DFT results

We ran HISS on Hf6W3Pd2Au (Cmmm) and found that its calculated band gap is 0.00 eV.
We ran PET-OMat-S (machine-learned potential) on Al2GaN3 (P-3m1, no. 164) (at 8 GPa) and found that its volume is 8.6 Å³/atom.
When InCd2Ca (Fm-3m, no. 225) is calculated with DFT-PBEsol, the density of states within about 0.2 eV of the Fermi level is 0.349 states/eV per atom, the shear modulus (Hill average) is 13.14 GPa, the Young's modulus (Hill average) is 35.96 GPa, the elastic constant C11 is 51.40 GPa, the elastic constant C12 is 42.42 GPa and the elastic constant C44 is 25.97 GPa.
When Al2GaPtCa (I4mm, no. 107) is calculated with DFT-PBEsol, the volume is 18.9 Å³/atom.